Calculated properties

With DFT (r2SCAN), we obtain for N4TiZr3 (P4/mmm, no. 123) a density of states within about 0.4 eV of the Fermi energy of 0.374 states/eV per atom.
With BLYP, we obtain for Sn7Si5 (P3m1) (+2.4% uniaxial strain along [11-20], other dimensions held) a calculated E_gap of 0.00 eV.